DFT results

r²SCAN run on Pd3IrGeSi3 in No. 146 finished: atomic volume = 14.2 Å³/atom
DFT-LDA run on Zn4S3Te in No. 160, ε_[0001] = -1.5%, uniaxial finished: atomic volume = 20.5 Å³/atom
r²SCAN run on In3AlP3Bi in No. 8 finished: atomic volume = 26.9 Å³/atom
GGA-PBEsol run on TiNbRu2 in No. 12 finished: atomic volume = 14.8 Å³/atom